Relaxed structures from a DFT study of Cu on Si's site at the 90° Shockley partial in Si (Fd-3m)

They can include metastable forms and reference structures, such as a clean host or a free molecule. Learned potentials proposed many of the starting structures, and made any amorphous part.

The defect in the dipole's cell (CuSi575, charge +1), relaxed in r2SCAN:
576
Lattice="18.8602 -18.9094 0.0129 21.0645 18.9094 -0.0214 0 0 15.3992" pbc="T T T"
Si 21.818 -15.347 0.011
Si 21.731 -12.99 0.01
Si 17.274 -12.212 0.008
Si 23.916 -12.16 0.011
Si 10.545 -9.868 0.012
Si 17.256 -9.844 0.009
Si 23.897 -9.818 0.011
Si 19.485 -9.055 0.011
Si 19.525 -6.694 0.014
Si 26.13 -6.699 0.013
Si 8.261 -5.882 0.006
Si 15.073 -5.898 0.006
Si 21.756 -5.899 0.014
Si 28.342 -5.949 0.038
Si 15.176 -3.531 0.008
Si 21.871 -3.543 0.018
Si 3.677 -2.757 0.009
Si 17.453 -2.758 0.012
Si 24.109 -2.746 0.017
Si 17.753 -0.408 0.021
Si 24.404 -0.4 0.005
Si 1.064 0.396 0.005
Si 19.995 0.396 0.009
Si 20.262 2.746 0.016
Si 26.973 2.727 0.025
Si 7.334 2.793 -0.002
Si 13.744 2.894 0.018
Si 22.509 3.545 0.022
Si 15.954 3.601 0.011
Si 29.342 5.846 0.034
Si 16.016 5.936 0.008
Si 22.616 5.903 0.012
Si 31.593 6.637 -0.004
Si 18.227 6.705 0.006
Si 24.858 6.683 0.018
Si 24.891 9.049 0.005
Si 11.639 9.066 -0.012
Si 18.25 9.051 -0.001
Si 13.842 9.829 0.007
Si 20.457 9.846 -0.004
Si 27.127 9.828 0.011
Si 13.822 12.169 0.03
Si 20.423 12.202 -0.015
Si 27.105 12.205 -0.005
Si 22.631 12.995 -0.014
Si 28.405 -3.61 0.07
Si 30.605 -2.875 0.135
Si 3.334 -0.398 0.067
Si 7.624 0.429 0.067
Si 29.273 3.452 0.076
Si 13.354 0.61 0.267
Si 31.037 -0.619 0.693
Si 11.136 0.615 1.256
Si 33.278 -0.601 1.623
Si 11.724 -3.423 1.806
Si 37.636 0.391 1.837
Si 10.575 2.867 1.76
Si 16.296 -16.153 1.915
Si 18.502 -15.351 1.927
Si 18.409 -12.994 1.929
Si 25.017 -12.959 1.921
Si 13.886 -12.26 1.93
Si 20.618 -12.201 1.932
Si 13.89 -9.866 1.925
Si 20.592 -9.845 1.933
Si 27.184 -9.821 1.91
Si 16.131 -9.065 1.936
Si 29.403 -9.104 1.93
Si 9.43 -9.041 1.94
Si 22.801 -9.044 1.937
Si 29.405 -6.786 1.942
Si 16.171 -6.688 1.941
Si 22.834 -6.693 1.94
Si 9.437 -6.635 1.927
Si 18.42 -5.908 1.941
Si 25.049 -5.911 1.937
Si 11.69 -5.824 1.868
Si 25.143 -3.559 1.948
Si 4.834 -3.535 1.939
Si 18.53 -3.545 1.948
Si 33.744 -2.886 1.899
Si 20.784 -2.752 1.943
Si 14.065 -2.701 1.912
Si 21.038 -0.399 1.946
Si 23.296 0.401 1.926
Si 23.602 2.75 1.95
Si 4.066 2.762 1.925
Si 16.97 2.751 1.942
Si 32.707 3.378 1.917
Si 19.196 3.541 1.944
Si 6.218 3.608 1.901
Si 12.71 3.728 1.923
Si 32.709 5.796 1.914
Si 19.299 5.896 1.933
Si 25.974 5.887 1.946
Si 12.731 6.036 1.93
Si 14.947 6.736 1.928
Si 21.522 6.695 1.937
Si 8.336 6.766 1.863
Si 28.263 9.039 1.94
Si 14.953 9.065 1.93
Si 21.557 9.055 1.925
Si 17.155 9.837 1.923
Si 23.78 9.847 1.927
Si 17.122 12.178 1.914
Si 23.756 12.212 1.916
Si 19.308 12.989 1.905
Si 25.981 13.007 1.921
Si 19.208 15.342 1.888
Si 21.391 16.146 1.894
Si 21.032 18.499 1.878
Si 31.597 -6.022 2.002
Si 27.354 -2.785 1.979
Si 7.057 -2.705 1.95
Si 14.537 -0.372 2.015
Si 27.561 -0.423 1.972
Si 4.467 0.415 1.987
Si 16.76 0.397 1.972
Si 30.358 2.64 2.034
Si 25.882 3.517 1.966
Si 28.235 6.642 1.973
Si 31.586 -3.7 2.065
Si 6.782 -0.339 2.1
Si 29.753 0.338 2.362
Si 11.238 -0.34 3.466
Si 34.253 0.342 3.618
Si 36.558 -0.419 3.744
Si 9.462 3.682 3.694
Si 15.058 -13.012 3.848
Si 26.085 -9.073 3.843
Si 12.777 -9.031 3.843
Si 12.796 -6.631 3.823
Si 34.822 -3.61 3.845
Si 3.653 -2.763 3.85
Si 10.663 -2.648 3.754
Si 3.31 -0.405 3.847
Si 1.068 0.402 3.806
Si 33.976 2.704 3.807
Si 13.684 2.783 3.831
Si 36.199 3.531 3.817
Si 9.445 6.006 3.765
Si 31.603 6.635 3.849
Si 18.241 9.029 3.843
Si 20.446 9.837 3.847
Si 20.415 12.194 3.831
Si 27.147 12.254 3.846
Si 16.024 12.954 3.84
Si 22.62 12.988 3.835
Si 22.518 15.345 3.821
Si 18.111 16.146 3.812
Si 19.63 -16.147 3.851
Si 21.819 -15.344 3.86
Si 21.724 -12.994 3.857
Si 17.281 -12.215 3.854
Si 23.917 -12.196 3.856
Si 10.547 -9.87 3.859
Si 23.885 -9.853 3.858
Si 17.26 -9.849 3.857
Si 19.486 -9.061 3.859
Si 19.523 -6.701 3.862
Si 26.091 -6.745 3.858
Si 28.306 -6.045 3.858
Si 15.06 -5.87 3.865
Si 21.748 -5.905 3.865
Si 8.324 -5.802 3.861
Si 28.329 -3.738 3.875
Si 21.855 -3.55 3.868
Si 15.137 -3.493 3.874
Si 8.311 -3.386 3.85
Si 24.08 -2.759 3.871
Si 17.434 -2.744 3.876
Si 17.731 -0.395 3.94
Si 24.29 -0.404 3.877
Si 13.438 0.424 3.909
Si 20.001 0.395 3.907
Si 26.501 0.373 3.869
Si 20.269 2.747 3.873
Si 26.976 2.703 3.907
Si 7.286 2.893 3.853
Si 15.903 3.548 3.861
Si 22.516 3.544 3.876
Si 29.351 5.826 3.918
Si 15.993 5.901 3.854
Si 22.625 5.907 3.863
Si 18.21 6.68 3.855
Si 24.868 6.694 3.867
Si 11.639 6.767 3.853
Si 11.639 9.085 3.859
Si 24.907 9.067 3.854
Si 13.858 9.803 3.864
Si 27.149 9.86 3.861
Si 13.852 12.124 3.884
Si 30.464 -2.88 3.992
Si 29.309 3.428 3.984
Si 7.694 0.603 4.118
Si 29.892 -0.639 4.527
Si 9.9 0.606 5.122
Si 27.711 -0.617 5.595
Si 33.432 -0.434 5.647
Si 10.439 2.851 5.628
Si 11.716 -3.433 5.74
Si 33.712 -2.799 5.746
Si 37.694 0.398 5.665
Si 8.349 6.745 5.715
Si 17.131 12.15 5.747
Si 19.225 15.342 5.736
Si 21.408 16.149 5.746
Si 21.095 18.51 5.717
Si 16.292 -16.154 5.767
Si 18.499 -15.356 5.779
Si 18.407 -12.997 5.783
Si 25.014 -12.945 5.795
Si 13.938 -12.206 5.776
Si 20.616 -12.208 5.785
Si 20.585 -9.852 5.787
Si 13.916 -9.829 5.767
Si 27.19 -9.831 5.762
Si 22.793 -9.06 5.783
Si 29.397 -9.07 5.793
Si 9.43 -9.048 5.787
Si 16.152 -9.047 5.781
Si 16.186 -6.679 5.781
Si 22.818 -6.714 5.79
Si 29.4 -6.749 5.8
Si 9.436 -6.645 5.783
Si 31.609 -6.023 5.812
Si 18.432 -5.905 5.788
Si 25.028 -5.945 5.785
Si 11.685 -5.832 5.763
Si 31.595 -3.704 5.841
Si 25.094 -3.61 5.798
Si 4.814 -3.545 5.77
Si 18.543 -3.546 5.792
Si 27.302 -2.901 5.784
Si 7.025 -2.705 5.765
Si 14.027 -2.696 5.824
Si 20.795 -2.75 5.799
Si 21.083 -0.402 5.826
Si 4.294 0.406 5.806
Si 23.325 0.402 5.832
Si 16.955 2.748 5.793
Si 4.064 2.772 5.775
Si 23.604 2.752 5.807
Si 19.189 3.534 5.793
Si 25.876 3.526 5.814
Si 32.854 3.509 5.77
Si 6.224 3.628 5.796
Si 12.653 3.582 5.758
Si 12.699 5.928 5.765
Si 19.295 5.892 5.783
Si 25.972 5.893 5.798
Si 32.782 5.882 5.766
Si 14.916 6.683 5.78
Si 21.52 6.689 5.786
Si 28.23 6.652 5.822
Si 14.944 9.019 5.782
Si 21.554 9.05 5.773
Si 28.261 9.044 5.793
Si 17.149 9.809 5.764
Si 23.777 9.84 5.776
Si 23.748 12.205 5.762
Si 19.312 12.985 5.754
Si 25.97 12.999 5.764
Si 6.51 -0.372 5.875
Si 16.605 0.404 5.867
Si 30.632 2.681 5.878
Si 14.277 -0.335 5.956
Si 31.259 0.377 6.084
Si 9.805 -0.372 7.309
Si 34.531 0.377 7.535
Si 34.835 -3.645 7.632
Si 10.41 -2.68 7.595
Si 36.73 -0.414 7.621
Si 26.842 0.325 7.638
Si 9.457 3.676 7.588
Si 9.435 6.001 7.643
Si 19.626 -16.149 7.709
Si 21.817 -15.348 7.713
Si 15.069 -12.995 7.706
Si 21.73 -12.99 7.712
Si 17.29 -12.2 7.711
Si 23.916 -12.16 7.712
Si 10.55 -9.865 7.713
Si 17.264 -9.835 7.712
Si 23.896 -9.818 7.711
Si 12.787 -9.053 7.695
Si 19.49 -9.05 7.714
Si 26.104 -9.038 7.688
Si 12.819 -6.665 7.675
Si 19.528 -6.689 7.719
Si 26.13 -6.698 7.708
Si 8.26 -5.881 7.706
Si 15.077 -5.895 7.709
Si 21.757 -5.897 7.719
Si 28.343 -5.936 7.721
Si 28.398 -3.593 7.734
Si 8.184 -3.507 7.693
Si 15.18 -3.528 7.712
Si 21.871 -3.538 7.728
Si 3.677 -2.753 7.711
Si 17.459 -2.755 7.72
Si 24.108 -2.747 7.725
Si 17.767 -0.407 7.738
Si 24.506 -0.41 7.697
Si 1.059 0.397 7.715
Si 20.017 0.393 7.74
Si 20.266 2.745 7.723
Si 27.04 2.689 7.699
Si 34.015 2.706 7.692
Si 7.33 2.793 7.698
Si 13.741 2.893 7.719
Si 22.514 3.541 7.729
Si 36.221 3.549 7.688
Si 15.951 3.601 7.714
Si 29.372 5.809 7.735
Si 16.015 5.936 7.709
Si 22.618 5.901 7.715
Si 31.61 6.64 7.694
Si 11.64 6.743 7.686
Si 18.225 6.705 7.705
Si 24.86 6.68 7.72
Si 18.25 9.05 7.695
Si 24.891 9.048 7.705
Si 11.64 9.069 7.693
Si 13.856 9.8 7.706
Si 20.456 9.849 7.696
Si 27.126 9.833 7.711
Si 13.849 12.129 7.712
Si 20.423 12.204 7.684
Si 27.102 12.21 7.694
Si 16.036 12.929 7.66
Si 22.63 12.999 7.688
Si 22.534 15.358 7.679
Si 18.122 16.132 7.655
Si 30.618 -2.884 7.788
Si 3.331 -0.396 7.772
Si 7.617 0.429 7.765
Si 29.352 3.393 7.766
Si 13.35 0.61 7.968
Si 31.173 -0.634 8.212
Si 11.131 0.615 8.954
Si 33.347 -0.63 9.265
Si 11.723 -3.423 9.506
Si 10.572 2.867 9.46
Si 16.304 -16.151 9.632
Si 18.509 -15.347 9.637
Si 18.413 -12.99 9.636
Si 25.019 -12.952 9.623
Si 13.895 -12.257 9.631
Si 20.623 -12.197 9.636
Si 13.894 -9.862 9.627
Si 20.598 -9.84 9.636
Si 27.187 -9.809 9.611
Si 16.135 -9.062 9.639
Si 29.402 -9.083 9.632
Si 9.431 -9.041 9.638
Si 22.808 -9.037 9.639
Si 29.404 -6.752 9.639
Si 16.176 -6.684 9.645
Si 22.845 -6.686 9.643
Si 9.437 -6.635 9.626
Si 18.426 -5.904 9.646
Si 25.062 -5.9 9.636
Si 11.69 -5.824 9.568
Si 4.831 -3.532 9.64
Si 33.786 -2.91 9.568
Si 14.062 -2.701 9.613
Si 23.418 0.385 9.647
Si 37.671 0.396 9.595
Si 23.634 2.741 9.641
Si 4.067 2.765 9.628
Si 16.968 2.754 9.643
Si 32.736 3.379 9.616
Si 19.195 3.545 9.644
Si 25.918 3.49 9.638
Si 6.219 3.612 9.603
Si 12.707 3.728 9.623
Si 32.72 5.8 9.614
Si 19.297 5.899 9.633
Si 25.988 5.868 9.633
Si 12.731 6.037 9.631
Si 14.948 6.732 9.635
Si 21.52 6.698 9.635
Si 8.339 6.773 9.565
Si 28.265 9.036 9.631
Si 14.955 9.06 9.637
Si 21.555 9.057 9.624
Si 17.156 9.836 9.618
Si 23.779 9.849 9.626
Si 17.124 12.175 9.603
Si 23.755 12.213 9.616
Si 19.311 12.985 9.608
Si 25.979 13.01 9.621
Si 19.212 15.336 9.59
Si 21.395 16.145 9.602
Si 21.055 18.501 9.616
Si 31.618 -6.067 9.669
Si 31.635 -3.748 9.686
Si 25.162 -3.55 9.65
Si 18.541 -3.539 9.655
Si 27.378 -2.776 9.662
Si 7.056 -2.704 9.651
Si 20.801 -2.747 9.656
Si 14.533 -0.372 9.715
Si 21.115 -0.4 9.661
Si 27.741 -0.442 9.691
Si 4.465 0.417 9.692
Si 16.753 0.399 9.674
Si 28.245 6.637 9.651
Si 6.781 -0.338 9.802
Si 30.427 2.575 9.75
Si 29.999 0.178 10.009
Si 11.234 -0.34 11.163
Si 34.153 0.297 11.331
Si 9.463 3.684 11.395
Si 12.775 -9.034 11.543
Si 26.111 -9.03 11.544
Si 12.796 -6.632 11.524
Si 34.827 -3.644 11.529
Si 8.311 -3.386 11.549
Si 10.661 -2.648 11.453
Si 36.514 -0.44 11.464
Si 1.082 0.406 11.533
Si 33.945 2.672 11.524
Si 13.684 2.783 11.53
Si 36.178 3.511 11.528
Si 9.445 6.01 11.466
Si 31.601 6.634 11.543
Si 18.238 9.034 11.545
Si 24.909 9.063 11.545
Si 20.445 9.836 11.548
Si 20.414 12.192 11.536
Si 27.147 12.254 11.541
Si 16.027 12.932 11.536
Si 22.62 12.986 11.538
Si 22.516 15.342 11.527
Si 18.108 16.134 11.514
Si 19.639 -16.142 11.559
Si 21.827 -15.334 11.565
Si 15.045 -13.027 11.553
Si 21.735 -12.98 11.56
Si 17.273 -12.221 11.558
Si 23.93 -12.175 11.558
Si 10.548 -9.87 11.559
Si 17.259 -9.853 11.559
Si 23.907 -9.824 11.559
Si 19.488 -9.059 11.561
Si 19.535 -6.697 11.565
Si 26.138 -6.685 11.56
Si 15.059 -5.871 11.566
Si 21.764 -5.894 11.568
Si 28.356 -5.943 11.564
Si 8.323 -5.803 11.559
Si 28.439 -3.587 11.577
Si 15.136 -3.493 11.574
Si 21.89 -3.538 11.576
Si 3.652 -2.764 11.555
Si 30.619 -2.814 11.561
Si 17.432 -2.743 11.576
Si 24.13 -2.74 11.583
Si 3.319 -0.405 11.561
Si 17.736 -0.395 11.631
Si 24.463 -0.397 11.614
Si 13.432 0.425 11.606
Si 20.011 0.395 11.589
Si 26.757 0.366 11.65
Si 20.276 2.747 11.565
Si 27 2.719 11.599
Si 7.288 2.895 11.553
Si 29.306 3.437 11.644
Si 22.526 3.542 11.56
Si 15.902 3.551 11.562
Si 29.354 5.834 11.594
Si 15.993 5.902 11.559
Si 22.628 5.905 11.555
Si 18.208 6.684 11.555
Si 24.873 6.687 11.552
Si 11.638 6.771 11.552
Si 11.636 9.094 11.557
Si 13.855 9.808 11.569
Si 27.149 9.86 11.551
Si 13.842 12.134 11.588
Si 7.697 0.605 11.817
Cu 31.195 -0.53 11.921
Si 9.903 0.607 12.821
Si 33.185 -0.579 13.301
Si 10.441 2.852 13.327
Si 11.714 -3.434 13.438
Si 37.652 0.388 13.371
Si 8.352 6.752 13.414
Si 19.211 15.338 13.444
Si 21.072 18.505 13.424
Si 16.282 -16.161 13.47
Si 18.494 -15.357 13.481
Si 18.407 -12.996 13.484
Si 25.018 -12.94 13.495
Si 13.9 -12.244 13.476
Si 20.619 -12.199 13.485
Si 13.897 -9.855 13.466
Si 20.597 -9.84 13.486
Si 27.192 -9.822 13.462
Si 16.137 -9.063 13.48
Si 29.396 -9.062 13.489
Si 9.428 -9.048 13.485
Si 22.81 -9.035 13.483
Si 16.179 -6.691 13.479
Si 22.854 -6.681 13.49
Si 29.393 -6.731 13.502
Si 9.435 -6.645 13.481
Si 31.587 -5.991 13.507
Si 18.427 -5.91 13.485
Si 25.075 -5.886 13.489
Si 11.683 -5.832 13.461
Si 18.543 -3.55 13.487
Si 31.582 -3.645 13.539
Si 4.817 -3.549 13.471
Si 25.198 -3.533 13.503
Si 33.741 -2.86 13.452
Si 20.797 -2.751 13.492
Si 27.44 -2.77 13.524
Si 7.027 -2.707 13.465
Si 14.024 -2.697 13.521
Si 21.086 -0.402 13.501
Si 4.309 0.409 13.511
Si 23.331 0.405 13.495
Si 16.956 2.747 13.489
Si 4.072 2.775 13.476
Si 23.602 2.756 13.497
Si 32.761 3.428 13.471
Si 19.191 3.536 13.485
Si 25.87 3.536 13.501
Si 6.23 3.633 13.497
Si 12.655 3.583 13.456
Si 32.731 5.829 13.467
Si 12.7 5.929 13.462
Si 19.296 5.895 13.48
Si 25.967 5.9 13.49
Si 14.914 6.691 13.483
Si 21.522 6.688 13.48
Si 28.225 6.66 13.504
Si 14.937 9.031 13.491
Si 21.555 9.048 13.471
Si 28.258 9.048 13.482
Si 17.146 9.81 13.47
Si 23.78 9.835 13.471
Si 17.123 12.151 13.457
Si 23.751 12.2 13.461
Si 19.306 12.982 13.458
Si 25.972 12.995 13.463
Si 21.397 16.146 13.45
Si 27.945 -0.455 13.56
Si 6.52 -0.372 13.577
Si 16.598 0.404 13.554
Si 30.476 2.649 13.578
Si 14.272 -0.335 13.65
Si 30.386 0.267 13.944
Si 9.811 -0.372 15.009
Si 34.326 0.341 15.173
Si 10.411 -2.68 15.295
Si 36.598 -0.425 15.281
Si 9.46 3.676 15.286
Si 9.437 6.001 15.341
Si 19.629 -16.15 15.404
Si 15.048 -13.013 15.402
Si 12.781 -9.057 15.393
Si 26.103 -9.038 15.39
Si 12.816 -6.669 15.372
Si 34.815 -3.656 15.375
Si 8.186 -3.508 15.393
Si 26.683 0.377 15.382
Si 33.961 2.687 15.381
Si 36.185 3.529 15.38
Si 11.641 6.741 15.381
Si 16.023 12.924 15.376
Si 22.533 15.353 15.376
Si 18.096 16.135 15.359
